First-principles data

Q: What does r²SCAN with half a core hole give for an O atom (neighbours Zn at 1.94 Å (which has 4 O), Zn at 1.97 Å (4 O), Zn at 2.07 Å (4 O), In at 2.14 Å (6 O)) in In-Zn-O in the amorphous phase (In:Zn at. ratio 1:2) (defect-free, melt-quenched sample 2, broadened by 1 eV, energy scale aligned to the experimental peak of ZnO) (remark: such values missed their lab check; a learned potential made the glass)?
A: The photon energy at which the O K-edge absorption cross section first reaches 0.25 Mb is 532.26 eV, the O K-edge XAS centroid (528–548 eV) is 538.60 eV, the X-ray absorption peak energy Ep (O K edge, 1st of 4 peaks) is 534.3 eV, the O K-edge absorption peak energy (2nd of 4 peaks) is 535.5 eV, the O K-edge XANES peak position (peak 3 of 4) is 537.3 eV and the position of the 4th of 4 absorption peaks at the O K edge is 546.0 eV.